Q: What does scalar-relativistic ωB97M-V give for an isolated system of one neutral silver atom and one neutral platinum atom (unrestricted formalism, lowest electronic state obtained) (remark: unlike r2SCAN's)?
A: The difference between the numbers of majority- and minority-spin electrons at 0.45 Å is 3, the difference between the numbers of majority- and minority-spin electrons at 1.1 Å is 1 and the difference between the numbers of majority- and minority-spin electrons at 1.2 Å is 5.

Task: estimate the scalar-relativistic Hartree-Fock result for an isolated pair of neutral Mo and Pb atoms (lowest electronic state found, spin-unrestricted) (remark: unlike r2SCAN's).
Answer: difference between the numbers of majority- and minority-spin electrons at 1.5 Å 4 and difference between the numbers of majority- and minority-spin electrons at 2.6 Å 8

Q: What does scalar-relativistic ωB97M-V give for an isolated system of one neutral sulfur atom and one neutral rhodium atom (unrestricted formalism, lowest electronic state obtained) (remark: unlike r2SCAN's)?
A: The difference between the numbers of majority- and minority-spin electrons at 0.9 Å is 1.

Task: estimate the scalar-relativistic LDA result for an isolated pair of neutral Ca and Te atoms (lowest electronic state found, spin-unrestricted) (remark: unlike r2SCAN's).
Answer: difference between the numbers of majority- and minority-spin electrons at 0.35 Å 0.00 and difference between the numbers of majority- and minority-spin electrons at 1.4 Å 0.00

Q: What does scalar-relativistic r²SCAN give for an isolated system of one neutral antimony atom and one neutral cesium atom (unrestricted formalism, lowest electronic state obtained)?
A: The difference between the numbers of majority- and minority-spin electrons at 1.1 Å is 0.00, the difference between the numbers of majority- and minority-spin electrons at 1.2 Å is 0.00, the difference between the numbers of majority- and minority-spin electrons at 1.3 Å is 0.00, the difference between the numbers of majority- and minority-spin electrons at 1.4 Å is 0.00, the difference between the numbers of majority- and minority-spin electrons at 1.5 Å is 0.00 and the difference between the numbers of majority- and minority-spin electrons at 1.6 Å is 0.00.

Q: What does scalar-relativistic r²SCAN give for an isolated system of one neutral iron atom and one neutral cadmium atom (unrestricted formalism, lowest electronic state obtained)?
A: The difference between the numbers of majority- and minority-spin electrons at 0.8 Å is 0.00, the difference between the numbers of majority- and minority-spin electrons at 0.9 Å is 0.00, the difference between the numbers of majority- and minority-spin electrons at 1 Å is 4, the difference between the numbers of majority- and minority-spin electrons at 1.1 Å is 4, the difference between the numbers of majority- and minority-spin electrons at 1.2 Å is 4 and the difference between the numbers of majority- and minority-spin electrons at 1.5 Å is 4.

Task: estimate the scalar-relativistic r²SCAN result for an isolated pair of neutral Kr atoms (lowest electronic state found, spin-unrestricted).
Answer: difference between the numbers of majority- and minority-spin electrons at 2.4 Å 0.00, difference between the numbers of majority- and minority-spin electrons at 2.6 Å 0.00, difference between the numbers of majority- and minority-spin electrons at 2.8 Å 0.00, difference between the numbers of majority- and minority-spin electrons at 3 Å 0.00, difference between the numbers of majority- and minority-spin electrons at 3.25 Å 0.00 and difference between the numbers of majority- and minority-spin electrons at 3.5 Å 0.00

Task: estimate the scalar-relativistic ωB97M-V result for an isolated system of one neutral chlorine atom and one neutral rubidium atom (unrestricted formalism, lowest electronic state obtained) (remark: unlike r2SCAN's).
Answer: difference between the numbers of majority- and minority-spin electrons at 1.1 Å 0.00

Q: What does scalar-relativistic r²SCAN give for an isolated system of one neutral aluminum atom and one neutral thallium atom (unrestricted formalism, lowest electronic state obtained)?
A: The difference between the numbers of majority- and minority-spin electrons at 2.2 Å is 2 and the difference between the numbers of majority- and minority-spin electrons at 2.4 Å is 2.

Task: estimate the scalar-relativistic r²SCAN result for an isolated system of one neutral cadmium atom and one neutral cesium atom (unrestricted formalism, lowest electronic state obtained).
Answer: difference between the numbers of majority- and minority-spin electrons at 0.35 Å 1, difference between the numbers of majority- and minority-spin electrons at 0.4 Å 1, difference between the numbers of majority- and minority-spin electrons at 0.45 Å 1, difference between the numbers of majority- and minority-spin electrons at 0.5 Å 3, difference between the numbers of majority- and minority-spin electrons at 0.7 Å 5 and difference between the numbers of majority- and minority-spin electrons at 0.8 Å 3

Q: What does scalar-relativistic ωB97M-V give for an isolated pair of neutral Ar and Ge atoms (lowest electronic state found, spin-unrestricted) (remark: unlike r2SCAN's)?
A: The difference between the numbers of majority- and minority-spin electrons at 0.3 Å is 0.00 and the difference between the numbers of majority- and minority-spin electrons at 0.5 Å is 2.

Task: estimate the scalar-relativistic PBE0 result for an isolated system of one neutral silicon atom and one neutral molybdenum atom (unrestricted formalism, lowest electronic state obtained) (remark: unlike r2SCAN's).
Answer: difference between the numbers of majority- and minority-spin electrons at 0.35 Å 0.00 and difference between the numbers of majority- and minority-spin electrons at 1.3 Å 2